Calculations on monoclinic In$_{3}$AlB$_{2}$N$_{6}$ in Cm, no. 8 with rev-vdW-DF2 yield an average distance from the In site to its first coordination shell of 2.133 angstrom.
Calculations on In4Al4NP7 in Cm with PBE (remark: doubtful: the result may have an error that comes from the set-up or the analysis) yield an average distance from the In site to its first coordination shell of 2.490 angstrom.